Simulation summary

crystal  case  method  remark  ionisation energy (mean of both faces) [eV]  electron affinity (mean of both faces) [eV]  calculated band gap (counting any surface states) [eV]
isolated slab with 6 metal-atom layers built from bulk ferroelectric Pca21 ZrO2 in the (010) orientation  polar axis c, with 1 H2O taken up on each face per 27 Å² cell  HSE06 on r²SCAN+rVV10 geometries  not checked against measurements; sensitive to the arrangement of H; the k-mesh can miss a band edge  7.65  2.13  5.5
isolated slab with 2 metal-atom layers built from bulk P21/c HfO2 in the (111) orientation  bare  r²SCAN+rVV10  not checked against measurements; the k-mesh can miss a band edge  7.18  2.49  4.7
t-Hf0.5Zr0.5O2 (001) slab in vacuum (P42/nmc, 4 cation layers)  indexed on a 3.6 × 3.6 × 5.2 Å cell, Hf and Zr in alternate planes, bare  one-shot HSE06 on r²SCAN+rVV10 orbitals and geometries  not checked against measurements; it may have no barrier to the lower form; only metastable; the k-mesh can miss a band edge  8.39  3.04  5.3